First-principles data

* Si(100)-(2×1) with two Cl atoms per dimer, one at each end, surface Si atom (bonded to 3 Si, and to C of the adsorbate; 1.8 Å below the adsorbate-free surface's top heavy atom) beside intact adsorbed 1,3-dimethylimidazol-2-ylidene, adsorbate coverage of 0.85 per nm²: r2SCAN+rVV10 (remark: a bond of the surface opens) lower end of the Si–Si bond-length range 2.37 Å, length of the longest silicon–silicon bond 2.41 Å, interatomic distance of the Si-C bond (substrate to adsorbate) 1.91 Å